DFT results

Task: estimate the HSE06 hybrid DFT result for Cd4Mg3Se2Te5 [No. 160] (keeping the Hg4Mg3Se2Te5 lattice).
Answer: calculated band-gap energy 1.5 eV

Q: What does mBEEF give for Zn5InGe [No. 123]?
A: The calculated band-gap energy is 0.0 eV.

Q: What does HISS give for KAg2SbSe4 [No. 121] ((100)-plane biaxial strain: +0.5%)?
A: The calculated band-gap energy is 1.6 eV.

Task: estimate the MS-B86bl result for HfLu2Au [No. 123].
Answer: calculated band-gap energy 0.0 eV

Q: What does DD-RSH-CAM give for RbCuO [No. 139]?
A: The calculated band-gap energy is 4.3 eV.

Q: What does HSE06 hybrid DFT give for RhGeO4 [No. 65]?
A: The calculated band-gap energy is 0.0 eV.

Q: What does r2SCAN meta-GGA give for SnI2 [P3m1]?
A: The calculated band-gap energy is 2.0 eV.
In the lab, SnI2 (C2/m) shows a band gap of 2.4 eV.

Task: estimate the r2SCAN meta-GGA result for Hf2TaMo3 [No. 99].
Answer: calculated band-gap energy 0.0 eV

Task: estimate the HSE06 hybrid DFT result for ScNbRu4 [No. 216].
Answer: calculated band-gap energy 0.0 eV

Task: estimate the PBE0 result for BaSeCl [No. 71].
Answer: calculated band-gap energy 3.0 eV

Q: What does HSE06 hybrid DFT give for HfHgSe2 [P3m1] (on the lattice of HfHgS2)?
A: The calculated band-gap energy is 0.4 eV.

Task: estimate the WC result for In5As4Sb [I-4].
Answer: calculated band-gap energy 0.0 eV

Task: estimate the HSE06 hybrid DFT result for ilmenite-type zinc metagermanate (keeping the ZnTiO3 lattice).
Answer: calculated band-gap energy 3.9 eV

Task: estimate the HISS result for ScIn3N4 [P-43m].
Answer: calculated band-gap energy 2.8 eV

Q: What does DFT-LDA give for SrCdSn [P63mc]?
A: The calculated band-gap energy is 0.0 eV.

Task: estimate the rVV10 result for NaNCO [No. 63].
Answer: calculated band-gap energy 4.4 eV